Q: What does HSE06 on r²SCAN geometries give for an extra iridium atom in fluorosilicate glass (SiOF) with F content of 7% (charge state +1, E_F at midgap, averaged over the lowest-energy site of each cell) (remark: not checked against measurements; the glass is a bond-switching model)?
A: The insertion energy relative to an isolated Ir atom is -1.06 eV.

Q: What does r²SCAN+rVV10 give for the reaction Ru(dmpd)2 → C14H21Ru* + H* (by C-H scission; Ru(dmpd)2 = bis(2,4-dimethylpentadienyl)ruthenium) on pristine Ru(0001) (surface cell area 1.01 nm²) (remark: crowded by its periodic images)?
A: The C–H separation at the saddle point for the bond that breaks is 1.42 angstrom, the TS imaginary frequency (lower bound) is 686 cm^-1 and the ΔE_ZPE of the transition state with respect to the isolated reactants is -0.39 eV.

Q: What does DD-PBE0 on r²SCAN+rVV10 geometries give for anatase TiO2 with 2 Lu for Ti and 1 O vacancy in 12 formula units (lowest arrangement found, stress-free, space group P1) (remark: not checked against measurements; 4f levels left out)?
A: The computed energy gap is 4.41 eV.

Q: What does PBEsol ΔSCF on r²SCAN+rVV10 geometries give for an F atom (bonded to W; one of 4 alike) of intact adsorbed WF6 on 0.5 ML O(3-fold hollow)/Mo(110)-(2×1) (coverage 0.89 × 10¹⁴ cm⁻²) (remark: its lab check passed, but had no case like this)?
A: The F 1s XPS peak position on a Fermi-referenced binding-energy scale calibrated with one measured line is 684.37 eV.

Task: estimate the transition-state theory on ωB97M-V//r²SCAN+rVV10 result for dicarbonyl(methylcyclopentadienyl)(nitrosyl)molybdenum adsorbed on a full inhibitor layer of aniline (bound by aniline + OH* → C6H6N* + H2O; 4.5 per nm²), less one molecule per cell, on amorphous Al2O3 with 7.2 OH per nm² (1.11 nm² cell, gas at 10 Pa) (remark: not checked against measurements; one patch of a glass that a learned potential made; the slab has a lower form; with estimated vibrations).
Answer: base-10 logarithm of the equilibrium fractional coverage of the intact adsorbate at 250 °C, without reactions -7.9

Task: estimate the r²SCAN on r²SCAN+rVV10 geometries result for adsorbed atomic O on α-quartz SiO2(0001) with 9.7 geminal silanols per nm² (coverage 0.70 per nm²) (remark: at best metastable, as a reacted form is lower; a bond of the surface opens).
Answer: adsorbate-induced vacuum level shift relative to the adsorbate-free surface 0.12 eV

Task: estimate the transition-state theory on PBE0-D3(BJ) result for the gas-phase reaction Y(iPr-fmd)3 + NH3 → Y(NH2)(iPr-fmd)2 + HiPr-fmd (iPr-fmd: N,N'-diisopropylformamidinato) (remark: not checked against measurements; the saddle lies below the separated products; the barrier from the reactants' complex may be much higher).
Answer: log10 of the effective first-order rate constant in s⁻¹ for 100 Pa of coreactant at 200 °C -1.6, log10 of the effective first-order rate constant in s⁻¹ for 100 Pa of coreactant at 300 °C 0.8 and log10 of the effective first-order rate constant in s⁻¹ for 100 Pa of coreactant at 400 °C 2.5

Task: estimate the scalar-relativistic CCSD(T) result for an isolated pair of neutral Be and Sb atoms (lowest electronic state found, relative to the separate atoms) (remark: not checked against measurements).
Answer: interaction energy at a separation of 1.5 Å 6.478 eV, interaction energy at a separation of 1.6 Å 3.924 eV, interaction energy at a separation of 1.8 Å 0.964 eV, interaction energy at a separation of 2 Å -0.155 eV and interaction energy at a separation of 2.2 Å -0.528 eV